Calculations on a neutral Se-on-S antisite defect (site 3 of 7) in TaMo3S7Se [P3m1, #156] (48-atom supercell, referenced to the pure elements) with rVV10 yield a defect formation energy of 0.74 eV.
Calculations on a neutral Cd vacancy defect in ordered Cd0.25Zn0.75S0.75Se0.25 [P3m1, #156] (32-atom supercell, referenced to the pure elements) with HSE (remark: doubtful: it includes the strain energy of another functional's geometry) yield a defect formation energy of 4.50 eV.